crystal  symmetry  theory  states at Fermi level with spin-orbit coupling [per eV per atom]
Y2Ni4AuGe3  P-4m2  r2SCAN  0.65